Hf2AuGa3 (space group Cm) by r2SCAN => imaginary part of the interband dielectric function at 3 eV 16, imaginary part of the interband dielectric function at 5 eV 14
Sr2PtAlO6 (space group P-1) by r2SCAN => imaginary part of the interband dielectric function at 3 eV 0.90, imaginary part of the interband dielectric function at 5 eV 3.3